Calculated properties

crystal; case; functional; remark; classical turning point at 1000 eV [Å]; classical turning point at 3000 eV [Å]
an isolated pair of neutral H and Nb atoms; lowest electronic state found, head-on collision, by centre-of-mass energy; scalar-relativistic MP2; not checked against measurements; 0.1829; 0.0973